formula & system & functional & remark & isotropic part of the ²⁹Si hyperfine tensor [MHz] & b(²⁹Si) (A∥ = a + 2b) [MHz] \\
\hline
Si-I & C_i-Sn_Si associate, charge -1, spin 1/2, about Cs symmetry, nucleus: Si with 1 C at 1.79 Å, 2 Si at 2.31 Å and 1 Sn at 2.62 Å, 2.67 Å from the atom with the most spin & DD-PBE0 on HSE06 geometries & probably depends on the cell's size; the isotropic part lacks core polarization & -45.1 & -1.51 \\